In2AsSb (P3m1), (11-20)-oriented surface, 8.9 Å thick layer by SCAN (remark: doubtful: it includes the strain energy of another functional's geometry) → surface energy 0.39 J/m²
CdZnTe2 (P3m1), (11-20)-oriented surface, 9.0 Å thick layer by PET-OMAD-S (machine-learned potential) → surface energy 0.22 J/m²
Ir2Pd3 (Immm), (001)-oriented surface, 6.8 Å thick layer by PET-OMat-S (machine-learned potential) → surface energy 1.64 J/m²
Fe2O3 (R-3c), (0001)-oriented surface, 8.8 Å thick layer by rigid-ion Morse (force field) → surface energy 3.66 J/m² [expt.: Fe2O3 (haematite, R-3c): mean surface energy = 1.357 J/m² (surface free energy in vacuo)]
rock-salt TiN, (001)-oriented surface, 16.8 Å thick layer by PW91 (remark: doubtful: it includes the strain energy of another functional's geometry) → surface energy 1.21 J/m²
Fe4Co (C2/m), (100)-oriented surface, 5.7 Å thick layer by MEAM (force field) → surface energy 2.49 J/m²
FeNiB (Ima2), (010) surface, 10.0 Å film by LDA (remark: doubtful: it includes the strain energy of another functional's geometry) → surface energy 3.47 J/m²
Li4AgCl5 (I4/mmm), (100)-oriented surface, 5.6 Å thick layer by PET-MAD-S 1.6 (machine-learned potential) → surface energy 0.41 J/m²
CdS (P63/mmc), (11-20)-oriented surface, 11.5 Å thick layer by vdW-DF-cx (remark: doubtful: it includes the strain energy of another functional's geometry) → surface energy 0.71 J/m²
GeC (R-3m), (11-20)-oriented surface, 6.5 Å thick layer by r2SCAN → surface energy 1.62 J/m²
rock-salt PbSe (Fm-3m), (110)-oriented surface, 6.5 Å thick layer by PBEsol (remark: doubtful: it includes the strain energy of another functional's geometry) → surface energy 0.61 J/m²
WMoIn2As2 (C2/m), (100)-oriented surface, 9.3 Å thick layer by PBEsol → surface energy 0.49 J/m²